Simulation summary

1. SiHMe3 adsorbed on fluorinated anatase TiO2(101), with 5.2 terminal F and 5.2 bridging F per nm², coverage 0.86 × 10¹⁴ cm⁻², molecular state: r2SCAN+rVV10 (remark: at best metastable, as a reacted form is lower in r2SCAN+rVV10) adsorption-induced deformation energy of the surface 0.03 eV, distortion energy of the adsorbate, E_dist,ads 0.01 eV, interaction energy of adsorbate and substrate frozen in their adsorbed geometries -0.42 eV, nonlocal dispersion contribution to the adsorption energy -0.28 eV